DFT results

1. Mn2FeRh4Sb [Pmmn]: DFT-r2SCAN magnetic moment 1.9 μB/atom
2. Hf6Li3N8 [P-3m1]: DFT-r2SCAN magnetic moment 0.0 μB/atom
3. Hg2Cs4Br3 [P4/mmm]: r²SCAN+rVV10 magnetic moment 0.0 μB/atom
4. Cs2SnSeS2 [C2/m]: r²SCAN+rVV10 magnetic moment 0.0 μB/atom
5. ScGe2VSe6 [Fdd2]: r²SCAN+rVV10 magnetic moment 0.0 μB/atom
6. Ti24ZnCu3Se48I [Pm]: r²SCAN+rVV10 magnetic moment 0.0 μB/atom
7. TlSe2 [I4/mcm]: DFT-r2SCAN magnetic moment 0.0 μB/atom
8. CdMgPN3 [Pna21]: DFT-r2SCAN magnetic moment 0.0 μB/atom
9. CoRe3 [P63/mmc]: DFT-r2SCAN magnetic moment 0.2 μB/atom
10. Zr3P [P42/n]: DFT-r2SCAN magnetic moment 0.0 μB/atom
11. MoLa15O16Se4S8 [Pmm2]: DFT-r2SCAN magnetic moment 0.0 μB/atom
12. IrInO4 [Cmmm]: DFT-r2SCAN magnetic moment 0.0 μB/atom
13. RaHfO3 [Pm-3m]: DFT-r2SCAN magnetic moment 0.0 μB/atom
14. Mg7Mn8Sc4O21 [C2/m]: DFT-HSE06 magnetic moment 0.0 μB/atom
15. K2GeSi10 [Ama2]: DFT-HSE06 magnetic moment 0.0 μB/atom
16. V36Au12C25 [P31m]: DFT-r2SCAN magnetic moment 0.0 μB/atom
17. GaInNi8Co12NaB6 [F-43m]: DFT-r2SCAN magnetic moment 0.7 μB/atom
18. LiSiB [Pnma]: DFT-r2SCAN magnetic moment 0.0 μB/atom
19. 1T-GeTe2 [P-3m1]: r²SCAN+D4 magnetic moment 0.0 μB/atom
20. Ru7MnPr16Na7SiO48 [P-1]: r²SCAN+U (remark: 4f moments left out; the magnetic order is undecided) magnetic moment 0.0 μB/atom
21. LiGa3Te5 [P213]: r²SCAN+rVV10 magnetic moment 0.0 μB/atom
22. TaTiBaKO6 [R3m]: DFT-r2SCAN magnetic moment 0.0 μB/atom
23. Ba4Li3CsAs3 [P-6m2]: r²SCAN+rVV10 magnetic moment 0.1 μB/atom
24. In2Hf3B4 [P-6m2]: DFT-r2SCAN magnetic moment 0.0 μB/atom
25. CdLi4Ge2Te3S4 [C2]: r²SCAN+rVV10 magnetic moment 0.0 μB/atom
26. Pt2YBa [Pmmn]: DFT-r2SCAN magnetic moment 0.0 μB/atom
27. NaMn2V2(PO4)3 [C2/c]: r²SCAN+U magnetic moment 0.0 μB/atom
28. Mo3Hf13N16 [Cmmm]: DFT-r2SCAN magnetic moment 0.0 μB/atom
29. Cd7Ag2S8 [I-4m2]: r²SCAN+rVV10 magnetic moment 0.0 μB/atom
30. In2Tl2K2RbI7 [I4/mmm]: DFT-HSE06 magnetic moment 0.0 μB/atom
31. KYZrO4 [P-421m]: DFT-PBEsol magnetic moment 0.0 μB/atom
32. CuAgBaSiSe4 [I-4]: HSEsol magnetic moment 0.0 μB/atom